Computed values

| Formula | Symmetry | Theory | Remark | Enthalpy of mixing ΔH_mix from the C2/m end members KCl2 and RbCl2 [meV atom⁻¹] |
|---|---|---|---|---|
| Rb3KCl8 | P1 | HSE06 | doubtful: it includes the strain energy of another functional's geometry | 2.782 |
| triclinic Cl4KRb | P-1, #2 | PBEsol | - | 3.862 |